DFT results

When F on O's site in CuNb3O8 (P21/c) (site 4e at 0.15 0.07 0.45, in the growth that favours it most) is calculated with r2SCAN with HSE06 band edges (remark: further charges may be stable), the defect formation energy at mid-gap is 1.09 eV.